DFT results

Formula; System; Theory; Remark; Solution energy (taking up hexagonal La2O3 and giving off monoclinic ZrO2) [eV per La]
free-standing (111) slab of polar orthorhombic (Pca21) ZrO₂ with 6 cation layers; bulk P ∥ c, 1×2 cell, 2 × [OH⁻(ads) on the +P face, H⁺(ads) on the −P face] + 2 La_Zr + 1 V_O per 92 Å² cell, central layers doped; r²SCAN on r²SCAN+rVV10 geometries; not checked against measurements; 0.588